Computed values

Calculations on polar orthorhombic (Pca21) HfO2 with Ba on 3.12% of the cation sites and compensating vacancies on 1.56% of the O sites ((001) film at +2% biaxial strain, one quasi-random Hf31BaO63 cell) with r2SCAN (remark: not checked against measurements) yield a mean static permittivity (at fixed strain) of 25.4, a static permittivity normal to the film (at fixed strain) of 26.6, a mean optical permittivity of 4.66, a static permittivity along the long axis a (at fixed strain) of 21.1, a static permittivity along b (at fixed strain) of 28.4 and a static permittivity along the polar axis c (at fixed strain) of 26.6.
With ωB97M(2)//PBE0-D3(BJ), we obtain for the gas-phase reaction SnH3(tBu) → SnH3 + tBu a bond dissociation enthalpy at 298 K of 254.4 kJ/mol.
Calculations on the heterophase boundary joining fcc Rh(111) to C40-structured TaSi₂(0001) (from bottom to top, 3:1 cell coincidence, strain no more than 1.3%, close-packed rows aligned) with r²SCAN + Landauer transport (remark: this method missed its lab check on sharp joins of pure metals; an idealized interface; it has moments that may be an artifact) yield a specific resistance of 2.34 fΩ m², a mean electron reflection probability (incident from the lower Rh) of 88.6 %, a mean electron reflection probability (incident from the upper TaSi2) of 27.7 % and a Landauer conductance per area of 0.2483 ×10¹⁵ S/m².
Calculations on a Si dangling bond (backed by two Si and one Ge, a model of the Pb1 centre) near the interface of SiO₂ on pseudomorphic Si₀.₇₅Ge₀.₂₅(001) with the in-plane lattice constant of Si (1.0 Å into the Si0.75Ge0.25 from interface 1, total charge 0, reaction: Si• + HF → Si-F + H) with RPBE (remark: one path at one site in one model; an end point may not be fully relaxed; the path dips below its start; not checked against measurements) yield an energy of the initial state relative to the neutral dangling bond alone and HF in the gas of 0.30 eV.
Calculations on the complex formed by a substitutional germanium atom and interstitial carbon in silicon (charge +1, spin 1/2, about Cs symmetry, nucleus: Ge with 4 Si at 2.41 to 2.50 Å, part of the defect, 3.81 Å from the atom with the most spin) with PBEsol on HSE06 geometries (remark: sensitive to the k-mesh; the isotropic part lacks core polarization) yield an isotropic ⁷³Ge hyperfine coupling a of 0.95 MHz and an axial ⁷³Ge hyperfine coupling b (A∥ = a + 2b) of 0.04 MHz.
Calculations on the gas-phase dissociative electron attachment e⁻ + HfCl4(OMe2) → HfCl3(OMe2)⁻ + Cl with r²SCAN-D4//ωB97X-D3(BJ) (remark: not checked against measurements) yield a thermochemical threshold energy at 0 K of 4.50 eV.
Calculations on the P21/c monoclinic phase of ZrO₂ with Y dopants at 6.25% of cation sites and charge-neutralizing O vacancies at 1.56% of sites (epitaxially strained to the (001) plane of the polar phase at -3% biaxial strain, in its own lowest-energy orientation, single Zr₃₀Y₂O₆₃ SQS) with r²SCAN+rVV10 yield a density of 5.944 g/cm³ and an effective polar phonon frequency of 363 cm-1.
With HSE06 on r²SCAN+rVV10 geometries, we obtain for Ce-doped m-ZrO₂ (P21/c), 6.25 cat% Ce (epitaxially strained to the (001) plane of the polar phase at +1% biaxial strain, in its own lowest-energy orientation, single Zr₃₀Ce₂O₆₄ SQS) (remark: not checked against measurements) a calculated band gap (counting any defect levels) of 4.10 eV.
With HSE06-D3(BJ)//r²SCAN+rVV10, we obtain for the reaction N-H* + Hf(OiPr)4 → N-Hf(OiPr)3* + iPrOH (Hf(OiPr)4 = tetraisopropoxohafnium) at a full inhibitor layer of acetic acid (bound by AcOH + NH2* → C2H3O2* + NH3; 4.3 per nm²) on amorphous Si₃N₄ with 4.3×10¹⁴ cm⁻² NH₂ and 4.3×10¹⁴ cm⁻² NH (1.16 nm² periodic slab model) (remark: not checked against measurements; crowded by its periodic images; its edge-sharing tetrahedra may be unusually reactive; one patch of a glass that a learned potential made; the slab has a lower form) an activation barrier (from the adsorbed state) of 1.77 eV.
Calculations on an O atom (bonded to 1 In and 3 Zn at 1.90 to 2.18 Å) in a-In–Ga–Zn–O with cation ratio In:Ga:Zn = 1:3:6 (defect-free, melt-quenched sample 3) with r²SCAN with semicore states (remark: such values missed their lab check; a learned potential made the glass) yield a quadrupole coupling C_Q of ¹⁷O of 3.04 MHz.
Calculations on wurtzite AlN with Zn on 25% of the cation sites and Sn on 25% of the cation sites (stress-free, one quasi-random Al24Zn12Sn12N48 cell) with r2SCAN yield a static permittivity perpendicular to c (at fixed strain) of 10.27 and a static permittivity along c (at fixed strain) of 11.76.
Calculations on wurtzite ZnO doped with 41.7% Cd on the cation sites (unstressed, disorder represented by a single Zn₂₈Cd₂₀O₄₈ quasirandom cell) with r²SCAN+rVV10 (remark: the gap is narrow, which makes responses unsure) yield a mean Born effective charge of Zn (perpendicular to c) of 2.18 e, a mean Born effective charge of Zn (along c) of 2.20 e, a mean Born effective charge of Cd (perpendicular to c) of 2.26 e, a mean Born effective charge of Cd (along c) of 2.28 e, a mean Born effective charge of O (perpendicular to c) of -2.21 e and a mean Born effective charge of O (along c) of -2.23 e.
With r²SCAN+rVV10 with PBEsol's Born charges and ε∞, we obtain for perovskite BaTiO3 with 1 Y for Ti and 1 Ta for Ti in 8 formula units (lowest arrangement found, stress-free, space group Cm, pseudocubic axes a ≤ b ≤ c, single domain at 0 K and fixed strain) (remark: this method missed its lab check; the cell is polar, so this may be a frozen ferroelectric's response) a mean static permittivity of 50.6, a static permittivity along a of 63.9, a static permittivity along b of 63.9 and a static permittivity along c of 24.0.
Calculations on the reaction Ni(iPr-amd)2* → Ni(CH3CH(CH3)NC(CH2)NCH(CH3)CH3)(iPr-amd)* + H* on Si-terminated NiSi2(111) (iPr-amd: N,N'-diisopropylacetamidinate) with harmonic transition-state theory on RPBE//rev-vdW-DF2 yield a log10 of the forward rate constant in s⁻¹ (200 °C) of -7.9, a log10 of the forward rate constant in s⁻¹ (300 °C) of -4.3, a log10 of the forward rate constant in s⁻¹ (400 °C) of -1.7, a log10 of the backward rate constant in s⁻¹ (300 °C, per site at unit coverages) of -4.1 and a log10 of the reaction probability per collision from the gas (300 °C) of -25.7.
Calculations on an O atom (neighbours Ga at 1.94 Å (which has 5 O), Zn at 2.05 Å (4 O), In at 2.21 Å (5 O), In at 2.23 Å (6 O); 2.57 Å from the defect) at an O vacancy (charge +2; the missing O was bonded to 3 In and 1 Zn; nearest metals Zn at 2.1 Å, In at 2.4 Å, In at 2.7 Å, In at 2.8 Å and Ga at 3.2 Å) in amorphous In-Ga-Zn oxide (In:Ga:Zn = 4:1:1) with HSE06 on r²SCAN geometries (remark: such values missed their lab check; a learned potential made the glass; includes a lasting rearrangement of the glass) yield a quadrupole coupling C_Q of ¹⁷O of 3.54 MHz and a field-gradient asymmetry η of 0.57.
With r²SCAN+rVV10, we obtain for wurtzite AlN alloyed with Ca and Si at 25% and 25% of the cation sites, respectively (unstressed, disorder represented by a single Al₂₄Ca₁₂Si₁₂N₄₈ quasirandom cell) (remark: not checked against measurements) a lattice constant a of 3.238 Å and a lattice constant c of 5.075 Å.
Calculations on gaseous PdH(acac) (name: (acetylacetonato)hydridopalladium) with binary-encounter-Bethe (BEB) theory on Hartree-Fock orbitals with an ωB97M-V threshold (remark: not checked against measurements; Hartree-Fock's electronic state may differ from DFT's) yield a total electron-impact ionization cross section at 70 eV of 18.8 Å², a total electron-impact ionization cross section at 100 eV of 18.9 Å², a total electron-impact ionization cross section at 200 eV of 15.7 Å², a total electron-impact ionization cross section at 500 eV of 9.60 Å² and a total electron-impact ionization cross section at 1000 eV of 5.92 Å².
Calculations on a single Ti_Al defect in the first atomic layer of NiAl(110) (Al/Ni termination) with RPBE on rescaled rev-vdW-DF2 geometries (remark: the same calculation in rev-vdW-DF2 missed its lab check on pure metals) yield a substitution energy (Ti taken from solid Ti, Al returned to solid Al) of 0.49 eV and a segregation energy (from the like site 4.2 Å deep, negative if this site is favored) of 0.07 eV.
Calculations on an In atom (bonded to 5 O at 2.06 to 2.29 Å) in a-In–Ga–Zn–O with cation ratio In:Ga:Zn = 3:1:2 (defect-free, melt-quenched sample 1) with HSE06 on r²SCAN geometries (remark: such values missed their lab check, which had only other elements; a learned potential made the glass) yield a quadrupole coupling C_Q of ¹¹⁵In of -255 MHz.
Calculations on rutile TiO2 with 2 Zn for Ti and 2 O vacancies in 8 formula units (lowest arrangement found, stress-free, space group P1, the ideal rutile cell's axes a ≤ b) with PBEsol on r²SCAN+rVV10 geometries (remark: not checked against measurements; the rutile cell is probably only metastable) yield a mean Born effective charge of Zn along a of 1.93 e, a mean Born effective charge of Zn along b of 1.98 e, a mean Born effective charge of Zn along c of 2.67 e, a mean Born effective charge of Ti along a of 5.50 e, a mean Born effective charge of Ti along b of 5.46 e and a mean Born effective charge of Ti along c of 5.81 e.
With ωB97M-V/SMD//B3LYP-D4, we obtain for water attack on Ge(SiH₃)₂(OH)–H (molecular model of SiGe) with Ge–H bond scission in the aqueous phase (direct mechanism in pure water, no adduct, 3 extra explicit H2O) (remark: this method missed its lab check; the change with temperature is unreliable; ωB97M-V's barriers for Ge and SiGe are far above those from measured etch rates) a Gibbs energy barrier at 80 °C (largest rise from the reactants or any minimum reached first) of 175.2 kJ/mol, a log10 of the Eyring rate per bond in s⁻¹ (80 °C, in pure water) of -13.0, a Gibbs energy barrier at 160 °C (largest rise from the reactants or any minimum reached first) of 189.0 kJ/mol and a log10 of the Eyring rate per bond in s⁻¹ (160 °C, in pure water) of -9.8.
With transition-state theory on r²SCAN+rVV10, we obtain for MoO2Cl2 adsorbed on a full inhibitor layer of 1-hexyne (bound by BuCCH → C6H9* + ½ H2; 5.6 per nm²), less one molecule per cell, on bare TiN(100) (1.78 nm² cell) (remark: not checked against measurements; it binds more strongly between the inhibitors; with estimated vibrations) a Arrhenius activation energy of molecular desorption (400 °C) of 0.54 eV, a log10 of the prefactor of molecular desorption in s⁻¹ (400 °C) of 16.4, a log10 of the rate constant of molecular desorption in s⁻¹ (250 °C) of 11.2, a log10 of the rate constant of molecular desorption in s⁻¹ (400 °C) of 12.4 and a log10 of the rate constant of molecular desorption in s⁻¹ (550 °C) of 13.1.
With rev-vdW-DF2, we obtain for an ordered monolayer of the phosphonic acid C8H19O3P (R-PO(OH)2 → RPO3H* + ½ H2, R = octyl) on bare Ag(111) (4.63 molecules per nm², 1 per cell) a number of gauche bonds in the tails of 0 per cell, a mean number of bonds to the surface of 2 per molecule and a mean bond length from the molecule's O to the surface's Ag of 2.25 Å.
With r²SCAN+rVV10 on r²SCAN geometries, we obtain for thallium interstitial in hydrogenated SiCN glass, 39 at.% hydrogen (net charge +1, mean of the cells) (remark: not checked against measurements; the glass is a bond-switching model) a barrier to migrate 10 Å from its lowest site of 1.03 eV.
With transition-state theory on r²SCAN+rVV10, we obtain for the reaction Ru(dmbd)(CO)3 → Ru(dmbd)(CO)2* + CO* (Ru(dmbd)(CO)3 = tricarbonyl(2,3-dimethylbutadiene)ruthenium) at a full inhibitor layer of butanethiol (bound by BuSH → C4H9S* + ½ H2; 5.7 per nm²) on pristine Ru(0001) (in-plane cell area 1.57 nm², pressure of the gas 10 Pa) (remark: not checked against measurements; from a constrained structure, not a true saddle; other bonds change too; the inhibitors move aside, over an unknown barrier; the top may be a constrained point on the way into the layer; with estimated vibrations) a Arrhenius activation energy of the reaction from the adsorbed state (250 °C) of 3.63 eV, a log10 of the prefactor of the reaction from the adsorbed state in s⁻¹ (250 °C) of 11.7, a log10 of the rate constant of the reaction from the adsorbed state in s⁻¹ (250 °C) of -23.3 and a log10 of the reaction probability per collision (250 °C) of -37.9.
With RPBE//rev-vdW-DF2, we obtain for CH₂CHCH/Mo₅Si₃(110) (Si-terminated) (remark: the same calculation in rev-vdW-DF2 missed its lab check) a formation energy (against CH4(g) and H2(g)) of 3.59 eV.
With r2SCAN, we obtain for a Ga atom (bonded to 4 O; 3.11 Å from the defect) at an O vacancy (charge 0; the missing O was bonded to 3 In and 1 Ga; nearest metals In at 1.9 Å, In at 2.2 Å, In at 2.5 Å, Ga at 3.1 Å and Ga at 3.5 Å) in amorphous indium-gallium oxide (3:1 In:Ga) (remark: not checked against measurements; a learned potential made the glass; it may ionize in a larger cell; includes a lasting rearrangement of the glass; with the core hole its sign may differ) an initial-state Ga 1s binding-energy shift (relative to its element's mean in the defect-free film) of 0.16 eV and an initial-state Ga 1s binding-energy shift (relative to the same atom without the defect) of 0.12 eV.
With r²SCAN+rVV10, we obtain for a single Mo adatom on Co(0001) with Sn in a quarter of its top layer (remark: not checked against measurements; the adatom is metastable, as it's lower once it enters or rearranges the surface; the added element's arrangement is assumed) a hopping diffusion barrier in the easiest direction of 0.903 eV.
With transition-state theory on HSE06-D3(BJ)//r²SCAN+rVV10, we obtain for the reaction HfCp(NMe2)3 → Hf(C5H5)(NMe2)2* + NMe2* (HfCp(NMe2)3 = (cyclopentadienyl)tris(dimethylamido)hafnium) on amorphous HfO2 with 6.7 OH per nm² (1.19 nm² cell, gas at 10 Pa) (remark: r2SCAN+rVV10 missed its lab check on sticking probabilities; a higher saddle may lie on the way; includes a rearrangement of the surface; no saddle was found; one patch of a glass that a learned potential made; the path is probably at a poor site; the product can fall back, so it assumes a further step that takes 1 s; with estimated vibrations) a log10 of the net rate per site in s⁻¹, ignoring competing reactions (150 °C) of -1.4, a log10 of the net rate per site in s⁻¹, ignoring competing reactions (250 °C) of -4.4, a log10 of the net rate per site in s⁻¹, ignoring competing reactions (350 °C) of -7.0 and a log10 of the net rate per site in s⁻¹, ignoring competing reactions (450 °C) of -8.8.
Calculations on an O atom (bonded to 1 In and 3 Zn; 2.73 Å from the defect) at interstitial H (charge -1; as H on metal; nearest metals Zn at 1.6 Å, In at 2.3 Å, In at 2.5 Å, Zn at 2.8 Å and In at 3.1 Å) in amorphous indium-zinc oxide (1:2 In:Zn) with LAK on r²SCAN geometries (remark: such values missed their lab check; a learned potential made the glass; the structure isn't a minimum in HSE06; usually not the lowest form at this charge; includes a lasting rearrangement of the glass; the sign means little, as η is near 1) yield a quadrupole coupling C_Q of ¹⁷O of 1.76 MHz.
With scalar-relativistic LDA, we obtain for an isolated pair of neutral Os atoms (lowest electronic state found, classical scattering by the repulsive part of the potential, by centre-of-mass energy) (remark: not checked against measurements) a momentum-transfer cross section (at 100 eV) of 5.06 Å², a momentum-transfer cross section (at 300 eV) of 3.55 Å², a momentum-transfer cross section (at 1000 eV) of 2.18 Å² and a momentum-transfer cross section (at 3000 eV) of 1.29 Å².
With r2SCAN, we obtain for the complex formed by a fluorine substitutional on oxygen and the nitrogen vacancy in sinoite (disilicon dinitride oxide) (charge -2, atom: Si with 1 F at 1.71 Å, 2 N at 1.89 to 1.91 Å and 2 Si at 2.48 to 2.51 Å, 1.1 Å from the defect) a Bader charge of Si (ground state) of 1.86 e and a change in the Bader charge of Si (from the perfect crystal) of -1.27 e.